Simulation summary

Formula & Symmetry & System & Theory & Coherence fraction κ$_C$/κ$_L$ at room temperature (MLIP, BTE) [%] & 4-phonon scattering normalised by total scattering for heat-transporting modes at room temperature (phonon Boltzmann equation, MLFF) [%] & Λ$_{50}$ at room temperature (phonon BTE, MLIP) [nm] & κ$_{ph}$(300 K) along a from Boltzmann transport with a machine-learned force field [W/m-K] & bb component of the lattice thermal conductivity tensor at room temperature (BTE with MLIP force constants) [W/m-K] & c-axis lattice thermal conductivity at room temperature from the Boltzmann transport equation with a machine-learned potential [W/m-K] \\
\hline
Sn2Ge & P43212 & temperature: 300 & Boltzmann equation in PET-MAD, on a structure that the potential relaxed and DFT didn't & 1.19 & 9.7 & 219.6 & 5.92 & 5.92 & 4.00 \\